First-principles data

Q: What does r2SCAN+U give for tetragonal Sr₂YFe₃O₈ (space group #123)?
A: The density is 5.31 g/cm³ and the energy above competing phases is -6 meV/atom.